DFT results

## substitutional Cl on the Sc sublattice at the L12 Al₃Sc Σ11[1-10](113) STGB, solute swapped for a Sc atom 1.5 Å from the plane of the boundary, one per 1.11 nm² of boundary area
DFT (r2SCAN) results
remark: not checked against measurements
bulk-to-segregation-site energy difference for the solute, substitutional in bulk Al₃Sc as reference (negative = exothermic segregation): -1.71 eV